Task: estimate the r²SCAN result for polar orthorhombic (Pca21) HfO2 with Er on 6.25% of the cation sites and compensating vacancies on 1.56% of the O sites ((111) film at 0% biaxial strain, one quasi-random Hf30Er2O63 cell, single domain, axis 1 the long one and 3 along the polarization as counted from fluorite) (remark: not checked against measurements).
Answer: elastic constant C11 369 GPa, elastic constant C22 398 GPa, elastic constant C33 397 GPa, elastic constant C23 130 GPa, elastic constant C13 111 GPa and elastic constant C12 144 GPa

Task: estimate the r2SCAN+rVV10 result for Ca-substituted perovskite SrTiO3 (4 Ca on Sr sites per 8 formula units) (one quasi-random cell, stress-free, space group Pmm2, pseudocubic axes a ≤ b ≤ c) (remark: not checked against measurements).
Answer: cell parameter a 3.840 Å, lattice parameter b 3.849 Å, lattice parameter c 3.914 Å and formula unit volume Vfu 57.85 Å³

Task: estimate the PBEsol ΔSCF on HSE06 geometries result for a Zn atom (bonded to 4 O at 1.97 to 2.06 Å; 2.5 Å from the defect's centre; 2.1 Å into the amorphous InGaZnO4 from the interface) at interstitial H (charge +1; 0.1 Å into the amorphous InGaZnO4 from the interface) in a stack of amorphous SiO2 on amorphous InGaZnO4 (model 2) (remark: atoms' shifts narrowly missed their lab check; one small model of the interface).
Answer: zinc 2p binding energy minus its average over the interior of the amorphous InGaZnO4 lacking the defect 1.27 eV, zinc 2p chemical shift excluding final-state screening, referred to the average photoemission line inside the amorphous InGaZnO4 film without the defect 1.07 eV and ΔBE(Zn 2p), final-state component, w.r.t. avg. BE inside defect-free a-InGaZnO4 0.20 eV

Q: What does HSE06 ΔSCF on r2SCAN+rVV10 geometries give for a surface Al atom (bonded to 3 O, and to N of the adsorbate; 0.5 Å above the adsorbate-free surface's top heavy atom) beside the adsorbed product of the step SiMe3(NMe2) → SiMe3* + NMe2* on bare (0001) surface of α-Al2O3 (coverage 0.73 per nm²) (remark: its lab check passed, but had no case like this; the product may have lower forms)?
A: The XPS chemical shift of Al 2p3/2 from the substrate component is -1.55 eV.

Q: What does PBEsol on rescaled r2SCAN geometries give for C at a vacancy trap on the Ni sublattice of Ni3Al (trinickel aluminide) [Pm-3m, No. 221] (C next to 5 Ni) (remark: not checked against measurements; run without spin, though r2SCAN would give the crystal moments)?
A: The binding energy Eb between the vacancy and the C interstitial (zero-point vibrations omitted, positive if binding is favourable) is 0.10 eV and the vacancy trap binding energy for the carbon interstitial (attraction positive, r2SCAN ZPVE included) is 0.12 eV.

Q: What does HSE06 on r2SCAN geometries give for an O atom (bonded to 3 In and 2 Zn; 3.44 Å from the defect) at interstitial H (charge +1; as a hydroxyl; nearest metals Zn at 2.3 Å, Zn at 2.4 Å, In at 2.4 Å, Zn at 2.4 Å and In at 2.8 Å) in indium zinc oxide (amorphous, 1 In per 2 Zn) (remark: such values missed their lab check; a learned potential made the glass)?
A: The nuclear quadrupole coupling constant C_Q of ¹⁷O is 2.29 MHz.

Q: What does rev-vdW-DF2 give for CH3CH2OH* → CH2CH2OH* + H* on Mo(110) precovered with 5.3 Br/nm² (1.12 nm² cell) (remark: not checked against measurements; the layer rearranges into a higher form than its reference, and a lower one may exist)?
A: The reaction energy E_rxn, non-interacting separate adsorbates is -0.02 eV.

Q: What does harmonic transition-state theory on optB88-vdW//rev-vdW-DF2 give for dissociation of adsorbed cyclo[CH2CH2CH2CH2CH2CH2CH2CH] into cyclo[CH2CH2CH2CH2CH2CH2CHCH]* and H* on Cu(111) (remark: the same calculation in rev-vdW-DF2 missed its lab check on barriers)?
A: The base-10 logarithm of the forward reaction rate constant in s⁻¹ at 200 °C is 7.8, the base-10 logarithm of the forward reaction rate constant in s⁻¹ at 300 °C is 8.8, the base-10 logarithm of the forward reaction rate constant in s⁻¹ at 400 °C is 9.5 and the log₁₀(k_−1/s⁻¹), reverse step, per site with θ = 1 for each reacting adsorbate, T = 300 °C is 5.6.